Calculated properties

MoSi₂(101̄1) surface reaction SiHI₂* → SiI₂* + H* (hexagonal crystal structure, Si-terminated slab) / harmonic transition-state theory on rev-vdW-DF2 (remark: this method missed its lab check on barriers; the surface itself rearranges; the saddle has no imaginary mode on a rigid slab; the barrier may be too low, as DFT didn't follow the whole path) / log10 of the backward rate constant in s⁻¹ (300 °C, per site at unit coverages): 7.4
Ru–F bond scission in RuF* to give Ru* and F* on O-modified Ru(0001) (11.8 O adatoms per nm²), cell cross-section 1.02 nm^2 / harmonic transition-state theory on rev-vdW-DF2 (remark: this method missed its lab check on clean surfaces' barriers; the products may have a lower form, or attract) / log10 of the backward rate constant in s⁻¹ (300 °C, per site at unit coverages): 13.1
the reaction SiHBr* → SiH* + Br* on Mo(111) / harmonic transition-state theory on r²SCAN+rVV10//rev-vdW-DF2 (remark: the same calculation in rev-vdW-DF2 missed its lab check on barriers; no saddle, as the path falls straight to the products; a reactant or product has no intact minimum; further bonds break past the saddle) / log10 of the backward rate constant in s⁻¹ (300 °C, per site at unit coverages): -10.4